Simulation summary

Task: estimate the r2SCAN meta-GGA result for a defect pair of O-site F and O-site C in monoclinic Ga2O3.
Answer: association energy for C_O^{0} + F_O^{+1} → (C_O-F_O)^{+1} (positive = bound) 0.12 eV and association energy for C_O^{-2} + F_O^{+1} → (C_O-F_O)^{-1} (positive = bound) 1.47 eV

Q: What does HSE06 hybrid DFT give for Zn on Al's site next to Zn on Al's site in alpha-Al2O3 (R-3c)?
A: The association energy for Zn_Al^{+1} + Zn_Al^{+1} → (Zn_Al-Zn_Al)^{+2} (positive = bound) is -0.10 eV, the association energy for Zn_Al^{0} + Zn_Al^{+1} → (Zn_Al-Zn_Al)^{+1} (positive = bound) is 0.22 eV, the association energy for Zn_Al^{0} + Zn_Al^{0} → (Zn_Al-Zn_Al)^{0} (positive = bound) is 0.24 eV, the association energy for Zn_Al^{-1} + Zn_Al^{0} → (Zn_Al-Zn_Al)^{-1} (positive = bound) is 0.24 eV and the association energy for Zn_Al^{-1} + Zn_Al^{-1} → (Zn_Al-Zn_Al)^{-2} (positive = bound) is -0.46 eV.

Task: estimate the HSE06 hybrid DFT result for In on Si's site next to P on Si's site in diamond cubic Si (Fd-3m).
Answer: association energy for p-type limit, E_F = E_v (positive = bound) 0.74 eV, association energy for E_F = E_v + E_g/2 (positive = bound) 0.88 eV, association energy for n-type limit, E_F = E_c (positive = bound) 0.88 eV and association energy for neutral defects (positive = bound) 1.89 eV

Task: estimate the HSE06 hybrid DFT result for a defect pair of Hf-site Y and Si-site Al in hafnon (HfSiO4).
Answer: association energy for E_F = E_v + E_g/2 (positive = bound) -0.46 eV, association energy for n-type limit, E_F = E_c (positive = bound) -0.46 eV and association energy for neutral defects (positive = bound) 0.25 eV

Q: What does HSE06 hybrid DFT give for a defect pair of Hf-site W and Hf-site Ba in monoclinic HfO2 (P21/c) (remark: the host may rearrange around Ba_Hf–W_Hf(+3); the host may rearrange around Ba_Hf(+1); a lower state of Ba_Hf(+1) may be missing)?
A: The association energy for Fermi level at the host's own trapped hole's level (positive = bound) is -0.54 eV.

Q: What does HSE06 hybrid DFT give for a defect pair of Hf-site Sr and Hf-site Al in HfZrO4 (Pc) (chemically ordered alloy) (remark: the host may rearrange around Al_Hf–Sr_Hf(0))?
A: The association energy for Al_Hf^{0} + Sr_Hf^{0} → (Al_Hf-Sr_Hf)^{0} (positive = bound) is 1.22 eV.

Task: estimate the PBE0 result for a defect pair of In-site Zn and O-site C in bixbyite In2O3 (Ia-3) (remark: the host may rearrange around C_O(+4)).
Answer: association energy for C_O^{+4} + Zn_In^{-1} → (C_O-Zn_In)^{+3} (positive = bound) 2.66 eV

Task: estimate the HSE06 hybrid DFT result for a defect pair of a Ga-site vacancy and N-site C in wurtzite GaN (remark: C_N–v_Ga(+4) can rearrange into a lower defect; C_N–v_Ga can rearrange into a lower defect; the host may rearrange around C_N(+3)).
Answer: association energy for C_N^{+3} + V_Ga^{+1} → (C_N-V_Ga)^{+4} (positive = bound) 6.10 eV

Task: estimate the PBE0 result for a defect pair of a H interstitial defect and a H interstitial defect in low quartz (SiO2) (remark: the host may rearrange around H_i–H_i(-2)).
Answer: association energy for H_i^{-1} + H_i^{-1} → (H_i-H_i)^{-2} (positive = bound) -0.63 eV

Task: estimate the HSE06 hybrid DFT result for Hf on Zr's site next to interstitial F in monoclinic ZrO2 (P21/c) (remark: Hf_Zr–F_i(+1) can rearrange into a lower defect; Hf_Zr–F_i can rearrange into a lower defect; F_i(+1) can rearrange into a lower defect; F_i can rearrange into a lower defect).
Answer: association energy for Fermi level at the host's own trapped hole's level (positive = bound) 0.01 eV

Q: What does HSE06 hybrid DFT give for a defect pair of Si-site P and C-site F in 4H-SiC?
A: The association energy for p-type limit, E_F = E_v (positive = bound) is -1.57 eV, the association energy for E_F = E_v + E_g/2 (positive = bound) is 0.37 eV, the association energy for n-type limit, E_F = E_c (positive = bound) is 1.83 eV and the association energy for neutral defects (positive = bound) is 1.95 eV.

Task: estimate the r2SCAN meta-GGA result for a defect pair of a C self-interstitial and a substitutional Ge dopant in C (Fd-3m).
Answer: association energy for Ge_C^{0} + C_i^{+1} → (Ge_C-C_i)^{+1} (positive = bound) 1.24 eV, association energy for Ge_C^{0} + C_i^{0} → (Ge_C-C_i)^{0} (positive = bound) 1.36 eV and association energy for Ge_C^{0} + C_i^{-1} → (Ge_C-C_i)^{-1} (positive = bound) 2.45 eV

Q: What does HSE06 hybrid DFT give for a defect pair of As-site Se and Ga-site Mg in cubic GaAs?
A: The association energy for p-type limit, E_F = E_v (positive = bound) is 0.68 eV, the association energy for E_F = E_v + E_g/2 (positive = bound) is 0.68 eV, the association energy for n-type limit, E_F = E_c (positive = bound) is 0.68 eV and the association energy for neutral defects (positive = bound) is 2.02 eV.

Task: estimate the PBE0 result for a defect pair of a Ca-site vacancy and Ca-site Na in alpha-CaF2 (remark: the host may rearrange around Na_Ca–v_Ca(0); the host may rearrange around v_Ca(0)).
Answer: association energy for Na_Ca^{0} + V_Ca^{0} → (Na_Ca-V_Ca)^{0} (positive = bound) 0.99 eV

Q: What does r2SCAN meta-GGA give for Li on Zn's site next to a vacancy of O in InGaZnO4 (P2/m) (an ordered alloy)?
A: The association energy for Li_Zn^{-1} + V_O^{+2} → (Li_Zn-V_O)^{+1} (positive = bound) is 0.89 eV and the association energy for Li_Zn^{-1} + V_O^{0} → (Li_Zn-V_O)^{-1} (positive = bound) is 0.06 eV.

Task: estimate the HSE06 hybrid DFT result for a vacancy of O next to a vacancy of O in Cu2O (Pn-3m).
Answer: association energy for V_O^{0} + V_O^{0} → (V_O-V_O)^{0} (positive = bound) 0.00 eV and association energy for V_O^{0} + V_O^{0} + e⁻ → (V_O-V_O)^{-1} (positive = bound) 0.14 eV

Task: estimate the PBE0 result for a defect pair of a H interstitial defect and Al-site Ga in wurtzite AlN (P63mc).
Answer: association energy for Ga_Al^{0} + H_i^{+1} → (Ga_Al-H_i)^{+1} (positive = bound) 0.00 eV and association energy for Ga_Al^{0} + H_i^{-1} → (Ga_Al-H_i)^{-1} (positive = bound) 0.04 eV

Task: estimate the HSE06 hybrid DFT result for a vacancy of Ge next to a vacancy of O in rutile GeO2 (P42/mnm) (remark: v_Ge–v_O can rearrange into a lower defect; v_Ge can rearrange into a lower defect).
Answer: association energy for V_Ge^{-3} + V_O^{+2} → (V_Ge-V_O)^{-1} (positive = bound) 4.06 eV

Q: What does HSE06 hybrid DFT give for a defect pair of P-site O and P-site C in zinc-blende InP?
A: The association energy for p-type limit, E_F = E_v (positive = bound) is 0.49 eV, the association energy for E_F = E_v + E_g/2 (positive = bound) is 0.49 eV, the association energy for n-type limit, E_F = E_c (positive = bound) is 0.28 eV and the association energy for neutral defects (positive = bound) is 1.64 eV.

Task: estimate the HSE06 hybrid DFT result for a defect pair of a B-site vacancy and N on the B site in hexagonal BN (remark: v_B can rearrange into a lower defect).
Answer: association energy for E_F = E_v + E_g/2 (positive = bound) 1.89 eV and association energy for neutral defects (positive = bound) 3.06 eV

Task: estimate the HSE06 hybrid DFT result for a defect pair of a H interstitial defect and Si-site Al in Si2N2O (Cmc21).
Answer: association energy for Al_Si^{0} + H_i^{+1} → (Al_Si-H_i)^{+1} (positive = bound) 0.50 eV, association energy for Al_Si^{-1} + H_i^{+1} → (Al_Si-H_i)^{0} (positive = bound) 1.24 eV and association energy for Al_Si^{-1} + H_i^{-1} → (Al_Si-H_i)^{-2} (positive = bound) -0.63 eV

Task: estimate the HSE06 hybrid DFT result for a defect pair of O-site N and Zn-site Cu in zincite (ZnO).
Answer: association energy for Cu_Zn^{0} + N_O^{+2} → (Cu_Zn-N_O)^{+2} (positive = bound) 1.26 eV, association energy for Cu_Zn^{0} + N_O^{0} → (Cu_Zn-N_O)^{0} (positive = bound) 0.43 eV and association energy for Cu_Zn^{0} + N_O^{-1} → (Cu_Zn-N_O)^{-1} (positive = bound) 0.31 eV

Task: estimate the HSE06 hybrid DFT result for a defect pair of B-site Si and As-site Si in cubic BAs.
Answer: association energy for Si_As^{-1} + Si_B^{+1} → (Si_As-Si_B)^{0} (positive = bound) 0.72 eV

Task: estimate the r2SCAN meta-GGA result for O on As's site next to Te on As's site in zinc-blende AlAs (F-43m) (remark: the host may rearrange around O_As–Te_As(0)).
Answer: association energy for O_As^{-1} + Te_As^{+1} → (O_As-Te_As)^{0} (positive = bound) 0.88 eV